Formula	Case	Method	Remark	Core-level C 1s binding-energy shift (relative to C bonded to O in gaseous CO) [eV]
amorphous SiO2 terminated with 2.1 OSiMe3 and 2.1 OH per nm²	C atom (in CO; bonded to O, and to C and Si of the surface) of reacted CO (turned into C2H3O (with CH3 from the slab, on Si)), coverage 0.69 per nm²	PBEsol ΔSCF on r2SCAN+rVV10 geometries	not checked against measurements; one small patch, and a learned potential made the glass; the surface is metastable, as it has a lower form; other products may be lower; less sure, as electrons probably drifted into a level that the hole pulls down	-4.81